PdAu3Be4 [R3] by r²SCAN => net moment 0.00 μB/atom
AlInO3 [R-3] by HSE => net moment 0.00 μB/atom
SnPdNd [P-62m] by r²SCAN (remark: 4f moments left out) => net moment 0.00 μB/atom
In2AlS4 [Imma] by r2SCAN+rVV10 => net moment 0.00 μB/atom